First-principles data

## RaPtBiO6 [P312], neutral Pt interstitial, 27-atom cell, from the pure elements
PBEsol results
formation energy: 2.75 eV

## In5AlAs6 [R3], neutral Al-on-In antisite (site 1 of 3), 24-atom cell, from the pure elements
PBEsol results
formation energy: -0.45 eV